Computed values

Mg2CoSn in P63/mmc, +1% biaxial strain in the (0001) plane, other dimensions held by DFT-r2SCAN -> mean distance to the nearest neighbour 2.689 Å, shortest distance from Mg to its first shell of neighbours 2.819 Å, longest distance from Mg to its first shell of neighbours 3.001 Å
PtSe2O8 in C2/m, on the lattice of PtS2O8 by r2SCAN+rVV10 -> mean distance to the nearest neighbour 1.693 Å, mean distance from the Se site to its 4 nearest neighbours 1.680 Å
Zr5Al2B3 in R-3m, on the lattice of Zr5Al2C3 by DFT-r2SCAN -> mean distance to the nearest neighbour 2.468 Å, mean distance from the B site to its 6 nearest neighbours 2.359 Å
FeCu2 in P21/m, +4.5% shear strain between [100] and [010] by DFT-PBEsol (remark: not the ground state) -> mean distance to the nearest neighbour 2.475 Å, shortest distance from Cu to its first shell of neighbours 2.480 Å, longest distance from Cu to its first shell of neighbours 2.615 Å
GdCoPb5 in P4/mmm, +2% biaxial strain in the (001) plane, other dimensions held by DFT-PBEsol -> mean distance to the nearest neighbour 3.026 Å, shortest distance from Gd to its first shell of neighbours 3.415 Å, longest distance from Gd to its first shell of neighbours 3.417 Å
CeCoGeH in P4/nmm, -2.4% biaxial strain in the (110) plane, other dimensions held by DFT-r2SCAN -> mean distance to the nearest neighbour 2.333 Å, shortest distance from Co to its first shell of neighbours 2.332 Å, longest distance from Co to its first shell of neighbours 2.332 Å
Ga2P2SnO8 in P-3, on the lattice of In2P2SnO8 by r2SCAN+rVV10 -> mean distance to the nearest neighbour 1.763 Å, mean distance from the Ga site to its 10 nearest neighbours 2.970 Å
B20 iron monosilicide, +3% uniaxial strain along [110], other dimensions held by DFT-HSE06 -> mean distance to the nearest neighbour 2.258 Å, shortest distance from Fe to its first shell of neighbours 2.242 Å, longest distance from Fe to its first shell of neighbours 2.748 Å
Mo3Ir2NiSi3 in P3m1, on the lattice of Mo3Co2NiSi3 by DFT-r2SCAN -> mean distance to the nearest neighbour 2.347 Å, mean distance from the Ir site to its 8 nearest neighbours 2.468 Å
α-SnSe in Pnma, +2.25% shear strain between [100] and [001] by r2SCAN+rVV10 -> mean distance to the nearest neighbour 2.755 Å, shortest distance from Sn to its first shell of neighbours 2.751 Å, longest distance from Sn to its first shell of neighbours 2.778 Å
Sn2SiGe2 in R3m, +2.4% biaxial strain in the (0001) plane, other dimensions held by DFT-r2SCAN -> mean distance to the nearest neighbour 2.570 Å, shortest distance from Si to its first shell of neighbours 2.417 Å, longest distance from Si to its first shell of neighbours 2.643 Å
Ba2BiTaO6 in C2/m, -4.5% uniaxial strain along [010], other dimensions held by DFT-HSE06 -> mean distance to the nearest neighbour 2.141 Å, shortest distance from Ta to its first shell of neighbours 1.966 Å, longest distance from Ta to its first shell of neighbours 1.996 Å
NdNi4Cu in Cmmm, on the lattice of NdNi4Si by DFT-PBEsol -> mean distance to the nearest neighbour 2.443 Å, mean distance from the Cu site to its 8 nearest neighbours 2.403 Å
YGe3 in Cmcm, +2% biaxial strain in the (100) plane, other dimensions held by DFT-r2SCAN -> mean distance to the nearest neighbour 2.637 Å, shortest distance from Y to its first shell of neighbours 3.011 Å, longest distance from Y to its first shell of neighbours 3.302 Å
CoPt2Ni9 in P-3m1, +1% biaxial strain in the (0001) plane, other dimensions held by DFT-PBEsol -> mean distance to the nearest neighbour 2.489 Å, shortest distance from Co to its first shell of neighbours 2.474 Å, longest distance from Co to its first shell of neighbours 2.544 Å
Mg3Y3RhCuZn in P-62c, +2.25% shear strain between [1-100] and [11-20] by DFT-r2SCAN -> mean distance to the nearest neighbour 2.822 Å, shortest distance from Y to its first shell of neighbours 2.965 Å, longest distance from Y to its first shell of neighbours 3.405 Å
PtPd3Ge2 in P-6m2, on the lattice of PtNi3Ge2 by DFT-r2SCAN -> mean distance to the nearest neighbour 2.450 Å, mean distance from the Pd site to its first shell of neighbours 2.672 Å
RuFeP4 in P2/m, +2% biaxial strain in the (001) plane, other dimensions held by DFT-HSE06 -> mean distance to the nearest neighbour 2.269 Å, shortest distance from Fe to its first shell of neighbours 2.271 Å, longest distance from Fe to its first shell of neighbours 2.284 Å
Rb3SbO4 in Imm2, on the lattice of Cs3SbO4 by DFT-HSE06 -> mean distance to the nearest neighbour 2.186 Å
Cs3Tl2GaO6 in C2/m, +1.5% biaxial strain in the (010) plane, other dimensions held by DFT-HSE06 -> mean distance to the nearest neighbour 2.369 Å, shortest distance from Cs to its first shell of neighbours 2.982 Å, longest distance from Cs to its first shell of neighbours 3.458 Å
Al2NP in R3m, +1.6% biaxial strain in the (10-10) plane, other dimensions held by r2SCAN+D3(BJ) -> mean distance to the nearest neighbour 2.033 Å, shortest distance from N to its first shell of neighbours 1.911 Å, longest distance from N to its first shell of neighbours 2.087 Å
NbV2Ge in Ama2, on the lattice of NbV2Si by DFT-r2SCAN -> mean distance to the nearest neighbour 2.445 Å, mean distance from the Ge site to its 12 nearest neighbours 2.702 Å
La2Rh4FeSb3 in P-4m2, on the lattice of La2Rh4FeAs3 by DFT-r2SCAN -> mean distance to the nearest neighbour 2.620 Å, mean distance from the Sb site to its first shell of neighbours 2.502 Å
NiCuAl2 in Imm2, +3% biaxial strain in the (001) plane, other dimensions held by DFT-r2SCAN -> mean distance to the nearest neighbour 2.537 Å, shortest distance from Al to its first shell of neighbours 2.531 Å, longest distance from Al to its first shell of neighbours 2.828 Å